Computed values

Formula  System  Theory  Length of the new Ta-O bond in the product [Å]
hydroxylated hexagonal La2O3(0001), with 10.0 OH per nm²  reaction O-H* + TaCl5 → O-TaCl4* + HCl (first ligand exchange), 1.20 nm² cell  r2SCAN+rVV10  1.74
hydroxylated α-Al$_{2}$O$_{3}$ (0001) with a bridging OH density of 15.3 nm⁻²  reaction O-H* + TaF5 → O-TaF4* + HF (first ligand exchange), 1.37 nm² cell  r2SCAN+rVV10  1.92